Calculated properties

Within PBEsol on HSE06 geometries, Rh on Si's site in diamond cubic Si (space group Fd-3m) (charge 0, spin 1/2, about C3v symmetry, nucleus: Si with 1 Rh at 2.30 Å and 3 Si at 2.35 to 2.39 Å, 3.9 Å from the atom with the most spin, mean of 3 alike) (remark: sensitive to the k-mesh; the isotropic part lacks core polarization) is found to have an isotropic HFCC of ²⁹Si of -8.55 MHz and an anisotropic HF interaction constant b for ²⁹Si (defined by A∥ = a + 2b) of -2.17 MHz.

Iron at the silicon position (FeSi) in alpha-quartz SiO<sub>2</sub> (charge -1, spin 5/2, about C2 symmetry, nucleus: Si with 4 O at 1.58 to 1.63 Å, 3.15 Å from the atom with the most spin, mean of 2 alike) was studied in HSE06 (remark: the isotropic part lacks core polarization), where its isotropic HFCC of ²⁹Si equals -5.87 MHz and its anisotropic HF interaction constant b for ²⁹Si (defined by A∥ = a + 2b) equals -0.72 MHz.

Fe on Si's site in beta-Si3N4 (space group P63/m) (charge -2, spin 2, about Cs symmetry, nucleus: Si with 4 N at 1.65 to 1.75 Å, 3.08 Å from the atom with the most spin) was studied in DD-PBE0 on HSE06 geometries (remark: the isotropic part lacks core polarization), where its isotropic HFCC of ²⁹Si equals -0.84 MHz and its anisotropic HF interaction constant b for ²⁹Si (defined by A∥ = a + 2b) equals -0.40 MHz.

Within r2SCAN on HSE06 geometries, oxygen at the carbon position paired with oxygen at the carbon position (OC–OC) in 4H-SiC (4H polytype, charge -1, spin 1/2, on the hexagonal site of C and the hexagonal site of C, about C1 symmetry, nucleus: Si with 1 O at 1.67 Å, 2 C at 1.87 to 1.88 Å and 1 Si at 2.35 Å, 2.92 Å from the atom with the most spin) (remark: the isotropic part lacks core polarization) is found to have an isotropic HFCC of ²⁹Si of -34.1 MHz and an anisotropic HF interaction constant b for ²⁹Si (defined by A∥ = a + 2b) of -5.06 MHz.